DFT results

With r2SCAN, we obtain for BaLa₂Co in No. 166 a calculated bandgap of 0.00 eV. Calculations on Ba₂CuGe₃ in No. 69 with r2SCAN yield a Ba 5d partial density of states at the Fermi level per eV per Ba atom of 0.18, a Cu 3d partial density of states at the Fermi level per eV per Cu atom of 0.026, a Ge 4s partial density of states at the Fermi level per eV per Ge atom of 0.005 and a Ge 4p partial density of states at the Fermi level per eV per Ge atom of 0.14. With r2SCAN, we obtain for LaRuSi2 in P21/m a minimum ruthenium–silicon bond distance d_min of 2.39 Å and a minimum lanthanum–silicon bond distance d_min of 3.05 Å. With HSE06, we obtain for K₃PmTm₂O₆ in No. 12 (remark: 4f levels left out) a calculated Eg^dir of 5.57 eV.